Computed values

With PBEsol at r2SCAN's lattice, we obtain for Mg on Zr's site next to Si on Zr's site in monoclinic ZrO2 [P21/c] (charge -2, C1 symmetry) (remark: the structure may be metastable in r2SCAN) an average distance between the defect Si atom and 3 neighboring O atoms of 1.652 Å.